RuAgF6 [R-3] (-1.2% uniaxial strain along [0001]) was studied in PBEsol (remark: doubtful), where its conduction-band effective mass equals 1.39 m0.
Mg2SnTe4 [I-42m] was studied in PBEsol, where its conduction-band effective mass equals 0.48 m0.
Within r2SCAN, ordered Sr0.25Ca0.75O3 [C2] is found to have a conduction-band effective mass of 1.52 m0.
germanium tetrafluoride (GeF4) [C2/c] was studied in r²SCAN+D3(BJ), where its conduction-band effective mass equals 0.71 m0.